* half-Heusler TiCoSb: DFT-HSE06 calculated minimum vertical gap between the valence and conduction bands 2.42 eV
* tetragonal Ba1 O1 (space group I41md, tetragonal): DFT-HSE06 calculated minimum vertical gap between the valence and conduction bands 3.85 eV, calculated E_gap with SO coupling 3.79 eV; vs experiment: Ba1 O1 (Fm-3m): band gap 3.9 eV; Ba1 O1 (NaCl type, Fm-3m): smallest direct gap 3.98 eV (single crystal, 2 K, direct gap at X point)